Calculated properties

1. CdCoTe2 [R3m], (11-20) surface, 6.4 Å film: DFT-PBEsol (remark: not the ground state) surface energy 0.3 J/m²
2. MgCuSn [F-43m], neutral Sn vacancy, 24-atom cell, from the pure elements: DFT-PBEsol (remark: doubtful) defect formation energy 2.4 eV